First-principles data

| compound | case | theory | remark | result |
|---|---|---|---|---|
| GaN(0001), with NH2 on three in four of the top Ga atoms and NH3 on the rest | etch step *Ga + *NH2 + HI(g) → *Ga-I + NH3(g) (HI turning NH2 into NH3), 1.05 nm² cell | RPBE//r2SCAN+rVV10 | not checked against measurements; a higher saddle may lie on the way; the polar slab has an unscreened field; the saddle covers only a later part of the step; the saddle covers only part of the step; the saddle may be that of another motion | barrier for the reverse step, starting from the adsorbed products 0.75 eV |
| (110) surface of CuCl | ligand transfer Cl* + HBr → Br* + HCl, which hands Br to a top Cu atom (originally bonded to 3 Cl), 1.60 nm² slab cell | transition-state theory on RPBE//r2SCAN+rVV10 | r2SCAN+rVV10 missed its lab check on barriers; a lower path may exist; the whole slab distorted, so it may not be the real surface | log10(rate/s⁻¹) per free site, from the gas at 1 Torr and 150 °C -3.2; log10(rate/s⁻¹) per free site, from the gas at 1 Torr and 250 °C -2.2; log10(rate/s⁻¹) per free site, from the gas at 1 Torr and 350 °C -1.5 |
| Si | In_Si–Pt_Si pair, net spin moment: 1 μB for charge 0, 0 μB for charge -1 | HISS | such values missed their lab check | Eem for electron capture at q = 0 (vertical, if radiative) 0.39 eV; E_abs for electron photoemission to the conduction band from q = -1 (vertical) 0.76 eV; photon energy of vertical emission on hole capture at charge -1, if radiative 0.66 eV; vertical valence-band-to-defect transition energy, initial charge 0 1.03 eV |
| bare non-crystalline InGaZnO4 | C atom (bonded to H, 2 C and Ru; one of 8 alike) of intact adsorbed Ru(EtCp)2, adsorbate coverage of 0.86 per nm² | r2SCAN ΔSCF on r2SCAN+rVV10 geometries | not checked against measurements; one small patch, and a learned potential made the glass; a bond of the surface opens | core-level C 1s binding-energy shift (relative to C bonded to H, 2 C and Ru in gaseous Ru(EtCp)2, a mean over 8 such atoms) 1.37 eV; initial-state part of the C 1s shift (relative to C bonded to H, 2 C and Ru in gaseous Ru(EtCp)2, a mean over 8 such atoms) 2.26 eV; final-state (screening) part of the C 1s shift (relative to C bonded to H, 2 C and Ru in gaseous Ru(EtCp)2, a mean over 8 such atoms) -0.89 eV |